## isolated Au adatom on Cu(111) under 1.5% biaxial tensile strain
transition-state theory on r2SCAN+rVV10 results
remark: not checked against measurements; only a scale, as the barrier is under 3 kT
rate per path of hopping in the easiest direction (25 °C): 7.9e+10 s⁻¹
rate per path of hopping in the easiest direction (100 °C): 1.4e+11 s⁻¹
rate per path of hopping in the easiest direction (250 °C): 2.6e+11 s⁻¹
rate per path of hopping in the easiest direction (400 °C): 3.6e+11 s⁻¹